First-principles data

The reaction O-H* + ZnEt2 → O-ZnEt* + C2H6 (first ligand exchange) on hydroxylated monoclinic HfO₂(1̄11) with 2.3 singly coordinated (terminal) OH, 2.3 bridging OH and 2.3 H₂O per nm² (1.31 nm² slab cell) was studied in rev-vdW-DF2//r2SCAN+rVV10 (remark: not checked against measurements), where its reactant adsorption energy (negative if bound) equals -0.60 eV and its reaction energy ΔE, separated reactants → separated products, at the most favorable site found equals -1.56 eV. S replacing O next to interstitial Cu in α-quartz SiO₂ (charge 0, spin 1/2, about C1 symmetry, nucleus: Cu with 2 O at 2.15 to 2.22 Å, 1 S at 2.22 Å and 1 Si at 2.26 Å, part of the defect and with the most spin) was studied in DD-PBE0 on HSE06 geometries (remark: transition-metal guests' couplings missed their lab check; this charge is never the stable one; much of the isotropic part may be the PAW potential's error; the orbital term is left out, and may be large), where its isotropic hyperfine coupling constant a_iso for ⁶³Cu equals 1221 MHz.